rev-vdW-DF2 gives ordered WSiAs0.5P2.5 in P3m1 a magnetic moment of 0.0 μB/atom. r2SCAN+rVV10 gives CaCdO2 in R-3m a magnetic moment of 0.0 μB/atom. r2SCAN gives Nb5C4N in P-6m2 a magnetic moment of 0.0 μB/atom. B3LYP predicts that Ti9Sn4O26 in I41/amd has a magnetic moment of 0.0 μB/atom.